First-principles data

According to r2SCAN meta-GGA, Ti self-diffusion in bulk hcp Ti (remark: this method missed its lab check; not relaxed in its magnetic state) has a Ti vacancy formation energy of 2.34 eV.